Computed values

Ag2CdSnTe4 [I-4] by r2SCAN+rVV10 => density 5.96 g/cm³, energy above competing phases 21 meV/atom, cohesive energy 2.87 eV/atom
Zr6CO2 [P-31m] by r²SCAN => density 6.71 g/cm³, energy above competing phases 71 meV/atom, cohesive energy 6.79 eV/atom, states at Fermi level 0.82 per eV per atom
CuHg2AlSe4 [No. 82] by r2SCAN+rVV10 => density 6.75 g/cm³, energy above competing phases 7 meV/atom, cohesive energy 3.01 eV/atom
chalcopyrite cadmium silicon arsenide by r2SCAN+rVV10 => density 5.09 g/cm³, energy above competing phases -49 meV/atom, cohesive energy 3.26 eV/atom; vs measured: density = 5.12 g/cm³ (chalcopyrite, 298 K, X-ray)
BaSbTe3 [P212121] by r2SCAN+rVV10 => density 6.00 g/cm³, energy above competing phases -21 meV/atom, cohesive energy 3.44 eV/atom
Cs2Rh2Sn [No. 166] by r2SCAN+rVV10 => density 4.84 g/cm³, cohesive energy 3.41 eV/atom, states at Fermi level 0.756 per eV per atom
La3Mg2Ga9 [No. 71] by GGA-PBEsol => density 6.34 g/cm³, energy above competing phases 4 meV/atom, states at Fermi level 0.32 per eV per atom
TiSnSb [No. 70] by r²SCAN => density 7.31 g/cm³, cohesive energy 3.83 eV/atom, states at Fermi level 0.52 per eV per atom
CrMnB2 [No. 38] by r²SCAN => density 6.37 g/cm³, energy above competing phases 11 meV/atom, cohesive energy 5.21 eV/atom, states at Fermi level 0.30 per eV per atom
Ca2BiF [P21/c] by r2SCAN+rVV10 => density 4.93 g/cm³, energy above competing phases 18 meV/atom, cohesive energy 4.23 eV/atom
ZnGeAsP [No. 24] by r²SCAN => density 4.78 g/cm³, energy above competing phases 7 meV/atom, cohesive energy 3.15 eV/atom
MgZr2O5 [No. 63] by r²SCAN => density 4.42 g/cm³, energy above competing phases 54 meV/atom, cohesive energy 6.91 eV/atom
Li3As [P63/mmc] by r2SCAN+U+rVV10 => density 2.51 g/cm³, energy above competing phases -110 meV/atom; vs measured: density = 2.42 g/cm³ (hexagonal, calculated density)
TaTeS [P21/m] by r2SCAN+rVV10 => density 8.08 g/cm³, energy above competing phases 59 meV/atom, cohesive energy 5.43 eV/atom, states at Fermi level 0.41 per eV per atom
PrPd2Sn4 [Cmcm] by r2SCAN+rVV10 => density 8.69 g/cm³, energy above competing phases -8 meV/atom, states at Fermi level 0.37 per eV per atom
Ru2HfGe [Fm-3m] by r²SCAN => density 12.57 g/cm³, cohesive energy 6.43 eV/atom, states at Fermi level 0.013 per eV per atom